DFT results

formula, symmetry, theory, result
Co₂Mg₇O₉, Fm3̄m, r²SCAN+U, density 4.25 g/cm³; energy above competing phases 5 meV/atom
NbO₇Y₃, Imma, DFT-r2SCAN, bulk modulus 154 GPa